Simulation summary

Crystal & Space group & System & Theory & Remark & Defect formation energy [eV] \\
\hline
Ru2NiCuAl2 & P4mm & V_Ni^0 center, 24-atom cell, μi = μi(pure element) & GGA-PBEsol & - & 1.30 \\
VRh3 & P63/mmc & neutral N interstitial, 24-atom cell, V-rich & MACE-MPA-0 (machine-learned potential) & - & 0.85 \\
BaPdRhGe2 & I-4m2 & neutral H interstitial, 25-atom cell, from the pure elements & r²SCAN & - & 0.50 \\
VMo3Ga2C2 & P3m1 & Vac_Mo^0 center (site 2 of 3), 32-atom cell, μi = μi(pure element) & N12 & doubtful: it includes the strain energy of another functional's geometry & 1.90 \\
Sc8SiAs3Te4 & R-3m & V_As^0 center, 32-atom cell, μi = μi(pure element) & DFT-LDA & doubtful: it includes the strain energy of another functional's geometry & 4.26 \\
Ag5Cu4 & I4mm & V_Ag^0 center (site 1 of 5), silver-rich, 36 atoms/cell & DFT-LDA & doubtful: it includes the strain energy of another functional's geometry & 1.38 \\
La2Pt3InGa4 & P-4m2 & Ga_La^0 center, 30-atom cell, μi = μi(pure element) & r²SCAN & - & 4.21 \\
In2Ga3P3As2 & R3m & V_Ga^0 center (site 1 of 3), 40-atom cell, μi = μi(pure element) & r²SCAN+D3(BJ)-ATM & doubtful & 3.36 \\
CoPtNi3Al3 & Pm & neutral Al-on-Ni antisite (site 2 of 3), 24-atom cell, from the pure elements & GGA-PBEsol & - & 0.24 \\
Sr2WAgO6 & C2/m & H_i^0 center, 30-atom cell, μi = μi(pure element) & HSE & doubtful: it includes the strain energy of another functional's geometry & -1.62 \\
Pt2Ni3Al5 & P4/mmm & Pt_Al^0 center (site 3 of 3), 40-atom cell, μi = μi(pure element) & r²SCAN+rVV10 & doubtful: it includes the strain energy of another functional's geometry & 0.56 \\
Y2PdAg & P4/mmm & C_i^0 center, 32-atom cell, μi = μi(pure element) & r²SCAN & - & 0.09 \\
YbRu2P2 & I4/mmm & V_P^0 center, 25-atom cell, μi = μi(pure element) & HSE & doubtful: it includes the strain energy of another functional's geometry & 4.70 \\
K2Na2SSe & P4mm & neutral K vacancy (13-fold site), 24-atom cell, from the pure elements & r²SCAN+D4 & - & 3.32 \\
Ga2SeS & - & S_Ga^0 center (next to 1 Ga, 2 S and 1 Se) in a sheet, 32-atom cell, μi = μi(pure element) & vdW-DF2 & doubtful: it includes the strain energy of another functional's geometry & 2.67 \\
Ga4Al2PAs5 & P1 & H_i^0 center, 24-atom cell, μi = μi(pure element) & GGA-PBEsol & - & 1.54 \\
Tl5Br3I2 & C2/m & V_Br^0 center (6-fold site), 30-atom cell, μi = μi(pure element) & HSE & doubtful: it includes the strain energy of another functional's geometry & 3.01 \\
Ge3Si11 & Cm & V_Si^0 center (site 2 of 11), silicon-rich, 28 atoms/cell & HSE & doubtful: it includes the strain energy of another functional's geometry & 4.42 \\
Pb3SnSSe3 & Amm2 & neutral Se vacancy (next to 4 Pb and 2 Sn), 32-atom cell, from the pure elements & HSE & doubtful: it includes the strain energy of another functional's geometry & 2.18 \\
TiNbCN & P4mm & neutral Nb vacancy (next to 1 C and 5 N), 32-atom cell, from the pure elements & PET-OMat-S (machine-learned potential) & - & 2.50 \\
TiNiZnIn & F-43m & V_Ni^0 center, 32-atom cell, μi = μi(pure element) & SevenNet-0 (machine-learned potential) & - & 1.02 \\
La2ZrPd9 & P4/mmm & neutral Zr-on-La antisite, 24-atom cell, from the pure elements & r²SCAN+rVV10 & doubtful: it includes the strain energy of another functional's geometry & 0.16 \\
Pt12Pd3Ga & P4/mmm & V_Pt^0 center (site 3 of 5), 32-atom cell, μi = μi(pure element) & PET-MAD-S 1.6 (machine-learned potential) & - & 1.29 \\
CoNi2Sb & P4/mmm & neutral C interstitial, 32-atom cell, from the pure elements & PET-OMat-S (machine-learned potential) & - & 0.41 \\